Computed values

Task: estimate the DFT-r2SCAN result for Mo4CrSi3 in I4/mcm.
Answer: mean density of states in a window of roughly ±0.4 eV centred on E_F 0.655 states/eV per atom

Q: What does DFT-PBEsol give for Hf4ZrN4 in #87 (-1.5% biaxial strain in the (001) plane, other dimensions held) (remark: doubtful: the average over energy may be far from the value at the Fermi level itself, and can even change the other way)?
A: The mean density of states in a window of roughly ±0.2 eV centred on E_F is 0.428 states/eV per atom.

Task: estimate the DFT-PBEsol result for FeIn3 in #136.
Answer: enthalpy of formation 0.03 eV per atom

Task: estimate the DFT (LDA) result for Mn6Zn7 in #166 (remark: not the ground state).
Answer: mean density of states in a window of roughly ±0.4 eV centred on E_F 0.976 states/eV per atom, spin polarisation near the Fermi level -39.41 % and largest on-site spin moment 3.249 Bohr magnetons